r²SCAN + spin-orbit coupling run on Cu2ZrTeSeS (C2/m, #12) finished: SOC-induced valence-band spin splitting = 0.00 meV, VB spin-splitting coefficient α = 0.00 eV Å, conduction-band spin splitting = 0.00 meV, SOC-induced spin-splitting parameter α (conduction band) = 0.00 eV Å
r²SCAN + spin-orbit coupling run on C13H22O4 (P-1, #2) finished: SOC-induced valence-band spin splitting = 0.00 meV, VB spin-splitting coefficient α = 0.00 eV Å, conduction-band spin splitting = 0.00 meV, SOC-induced spin-splitting parameter α (conduction band) = 0.00 eV Å
r²SCAN + spin-orbit coupling run on Sr2Sb2O2Te3 (C2/m, #12) finished: SOC-induced valence-band spin splitting = 0.00 meV, VB spin-splitting coefficient α = 0.00 eV Å, conduction-band spin splitting = 0.00 meV, SOC-induced spin-splitting parameter α (conduction band) = 0.00 eV Å
r²SCAN + spin-orbit coupling run on C8H9NO (P-1, #2) finished: SOC-induced valence-band spin splitting = 0.00 meV, VB spin-splitting coefficient α = 0.00 eV Å, conduction-band spin splitting = 0.00 meV, SOC-induced spin-splitting parameter α (conduction band) = 0.00 eV Å